Computed values

perovskite KNbO3, (001) film at +2% biaxial strain, space group Amm2, pseudocubic axes a ≤ b by r2SCAN+rVV10 (remark: not checked against measurements) => average a-axis polar displacement of niobium atoms 0.164 Å, site-averaged Nb polar displacement δ$_b$ 0.164 Å, site-averaged Nb polar displacement δ$_c$ 0.000 Å